- cation–anion codoped Pca2₁ ZrO$_2$ (Y on 3.12% of cation sites, Cl on 1.56% of anion sites), zero external stress, random alloy modelled by one Zr$_{31}$YO$_{63}$Cl SQS: DFT (LDA) (remark: not checked against measurements) average high-frequency dielectric constant ε$_∞$ 5.50
- zinc-blende ZnSe (F-43m), N on Se's site next to interstitial H, charge 0, atom: Se with 4 Zn at 2.37 to 2.49 Å, 3.5 Å from the defect: PBEsol ΔSCF on r²SCAN geometries (remark: such values missed their lab check, which had only other elements) Se 3d XPS chemical shift relative to the defect-free host 0.20 eV
- NbB$_2$ (P6/mmm), $\mathrm{Y_{Nb}}$: DFT (r2SCAN) (remark: not checked against measurements; the ideal crystal is unstable in this method) defect formation energy of dissolved Y, chemical potentials fixed by bulk Y and bulk Nb 0.24 eV
- ZrSiO4 (I41/amd), F on O's site next to a vacancy of Si, in its lowest form at each charge: hybrid DFT (HSE06) (remark: the supercell may bias an open shell's anisotropy; not checked against measurements) slope of the defect formation energy versus biaxial strain in the (001) plane (tensile positive) for charge state 0 -78 meV/%, minimum ∂E$_{form}$/∂ε over orientations, uniaxial tension along [100] with lateral relaxation, charge state 0 -80 meV/%, strain sensitivity of the defect formation energy under [100] uniaxial tensile stress, signed maximum over orientations (q = 0) 5 meV/%
- amorphous multicomponent oxide with In, Ga and Zn cations in a mole ratio of 4:1:1, O atom (neighbours Zn at 1.95 Å (which has 4 O), Zn at 1.99 Å (4 O), In at 2.07 Å (5 O), In at 2.20 Å (6 O)), quenched sample no. 6, free of defects, convolved with a 1 eV broadening function, energies calibrated on the observed peak of ZnO: r²SCAN with a full core hole (remark: not checked against measurements; a learned potential made the glass) absolute height of the 1st of 2 peaks in the oxygen K-edge absorption spectrum 1.26 Mb, oxygen K-edge photoabsorption cross section at peak 2 of 2 0.73 Mb
- OH adsorbed on hydroxylated monoclinic ZrO2(001), with 7.5 bridging OH per nm², undissociated, 0.93 molecules/nm²: r²SCAN+rVV10 E$_{def}$(surface) 0.51 eV, adsorbate deformation energy 0.01 eV, ΔE$_{int}$ of the deformed adsorbate and slab -1.95 eV, nonlocal correlation contribution to the adsorption energy (dispersion) -0.13 eV, adsorption ΔZPE 0.13 eV, highest-frequency harmonic mode of the adsorbate 3791 cm-1
- silicon-doped tetragonal-phase Hf$_{0.25}$Zr$_{0.75}$O$_2$ (P42/nmc), doping level 6.25% of cation sites, zero external stress, random alloy modelled by one Zr$_{23}$Hf$_7$Si$_2$O$_{64}$ SQS: DFT (LDA) (remark: the same calculation in r2SCAN+rVV10 missed its lab check) mean static k value at fixed strain 40.8, lowest eigenvalue of the clamped static dielectric tensor 21.4, median principal value of the static relative permittivity tensor, constant strain 39.8, highest principal static k value at fixed strain 61.3
- amorphous multicomponent oxide with In, Ga and Zn cations in a mole ratio of 3:2:1, Zn atom (with a share of the trapped electrons; neighbours O at 1.96, 2.01 and 2.15 Å; nearest metal Ga at 2.70 Å; 2.2 Å from the defect) at interstitial H (charge -1; as a hydroxyl; nearest metals Zn at 2.2 Å, Zn at 2.4 Å, Zn at 2.5 Å, In at 3.0 Å and In at 3.1 Å): DFT (r2SCAN) (remark: such values missed their lab check; a learned potential made the glass; the structure isn't a minimum in HSE06; it may ionize in a larger cell; metals trap two of the electrons, and in HSE06 such forms are almost never as stable as charge +1) ⁶⁷Zn quadrupolar coupling constant C_Q 22.7 MHz, quadrupolar asymmetry parameter η$_Q$ 0.39
- beta-Ga$_2$O$_3$ (C2/m), $\mathrm{Ca_{Ga}}$, charge +1, spin 1, on the Ga site with 6 O at a mean 2.00 Å, about C1 symmetry, nucleus: Ga with 4 O at 1.81 to 1.88 Å, 4.99 Å from the atom with the most spin: hybrid DFT (HSE06) (remark: the isotropic part lacks core polarization) A$_{iso}$(⁶⁹Ga) -28.0 MHz, dipolar hyperfine coupling T(⁶⁹Ga) (A∥ = A$_{iso}$ + 2T) -0.37 MHz
- wurtzite AlN (P63mc), Ga on Al's site next to a vacancy of N, net spin 0 μB at charge +1 and 1 μB at charge 0: DD-r²SCAN (+1/0) charge transition level above the VBM 4.56 eV, (+1/0) charge transition level below the CBM 2.08 eV
- the aqueous cleavage of the Al-O bond of [AlF2(H2O)3-OH2]⁺ by water, 3 further explicit waters, in pure water, water exchange: ωB97M-V/C-PCM//B3LYP-D4 (remark: this method missed its lab check) reactant-complex free energy at 25 °C, referenced to the free reactants -16.8 kJ mol⁻¹
- gas-phase reaction CoCp2 + SiF(OSiH3)3 → CoCpF + Si(OSiH3)3(cyclo[CHCHCHCHCH]), second reactant: a molecular model of a fluoride; surface modeled: silica: ωB97M-V//ωB97X-D3(BJ) (remark: not checked against measurements; the saddle lies below the separated products) ΔH‡(298 K) from separated reactants on the quartet surface 127.8 kJ mol⁻¹